{"formula": "PtCu6Al7 intermetallic", "sg": "P2/m", "xc": "r2SCAN+rVV10", "average volume per atom [Å3/atom]": 13}
{"formula": "LuNi4Ga2Al intermetallic", "sg": "R-3m", "case": "-1% biaxial strain in the (10-10) plane", "xc": "MACE-MPA-0 (machine-learned potential)", "average volume per atom [Å3/atom]": 14}